First-principles data

Formula & Space group & Case & Theory & Result \\
\hline
Ni2Pd4Ge3 & Amm2, no. 38 & ε_biax = -1% in the (001) plane & MACE-MPA-0 (machine-learned potential) & energy relative to the unstrained structure 0.950 meV atom⁻¹; average in-plane normal stress (+ tensile, − compressive) -1.004 GPa \\
CoNiGeSi & Pm, no. 6 & ε_biax = +0.5% in the (001) plane & DFT (PBEsol) & density of states N(E) averaged over approximately E_F ± 0.2 eV 0.349 states/eV per atom; energy relative to the unstrained structure 0.548 meV atom⁻¹; average in-plane normal stress (+ tensile, − compressive) 1.474 GPa \\
C14H8Se2 & P21/c & - & r²SCAN+D3(BJ) & mean Se-site bond distance (CN = 2) 1.882 Å \\
Rh4NiSi2 & R-3m & - & hybrid DFT (HSE06) & bulk modulus 245 GPa \\
Cs2PdIClBr2 & Pm, no. 6 & - & hybrid DFT (HSE06) & formation energy -1.43 eV/atom \\
CoCu5Pd3 & Imm2, no. 44 & pressure: 10 GPa & DFT (PBEsol) & calculated energy gap 0.00 eV \\
AgYS2 & R3m & - & TASK & CBM effective mass 0.59 m₀ \\
WCr3P6Sb2 & Cm & - & DFT (PBEsol) & average volume per atom 14.7 Å^3/atom \\